Simulation summary

HfFe₂Al [P4/mmm], point defect Zr_Hf, x_Zr = 12.5% by BEEF-vdW => density of electronic states g(E) within roughly 0.4 eV on either side of the Fermi level 1.040 states/eV per atom, spin polarization around the Fermi energy -44.62 %, net spin magnetic moment per cell 5.99 Bohr magnetons, largest atomic spin magnetic moment 0.497 Bohr magnetons
Sn3Ge5 [Pmm2], Bi substituting for Sn (site 1 of 3), 1 in 12 by optB86b-vdW => density of electronic states g(E) within roughly 0.4 eV on either side of the Fermi level 0.183 states/eV per atom
CuAl2-type FeGe₂ by HSE03 => density of electronic states g(E) within roughly 0.4 eV on either side of the Fermi level 0.287 states/eV per atom, spin polarization around the Fermi energy 16.60 %, largest atomic spin magnetic moment 2.703 Bohr magnetons; vs experiment: ordered moment 1 μB (for Fe, 4.2 K, approximate)
CuMoO₄-III, point defect W_Cu, 1 in every 4 substituted by DFT-PBEsol (remark: not the ground state; doubtful) => density of electronic states g(E) within roughly 0.4 eV on either side of the Fermi level 0.284 states/eV per atom, net spin magnetic moment per cell 0.000 Bohr magnetons, largest atomic spin magnetic moment 0.000 Bohr magnetons
ZrNi₄Cu [F4̄3m], point defect Zr_Cu×, 24-site supercell by r2SCAN+rVV10 => density of electronic states g(E) within roughly 0.4 eV on either side of the Fermi level 0.635 states/eV per atom
TiTa₂NbMo₄ [R3̄m] by hybrid DFT (HSE06) => density of electronic states g(E) within roughly 0.4 eV on either side of the Fermi level 0.835 states/eV per atom
Sr3Al2SnO9 [P-3m1], neutral H interstitial, 45-atom cell by r2SCAN-L => density of electronic states g(E) within roughly 0.4 eV on either side of the Fermi level 0.521 states/eV per atom
Ti₆GeSi₂ [P31m] by DFT-PBEsol => density of electronic states g(E) within roughly 0.4 eV on either side of the Fermi level 0.703 states/eV per atom